First-principles data

Within DFT-r2SCAN, an O atom (bonded to 1 In, 1 Ga and 1 Zn; 3.00 Å from the defect) at an O vacancy (charge +2; the missing O was bonded to 1 In, 1 Ga and 1 Zn; nearest metals Zn at 2.2 Å, Ga at 3.0 Å, Zn at 3.4 Å, In at 3.4 Å and Zn at 3.4 Å) in amorphous InGaZnO4 of low density (5.24 g/cm³) (remark: such values missed their lab check; a learned potential made the glass; the structure isn't a minimum in HSE06; includes a lasting rearrangement of the glass) is found to have a C_Q(¹⁷O) of 6.24 MHz and an asymmetry parameter of the nuclear quadrupole interaction of 0.31.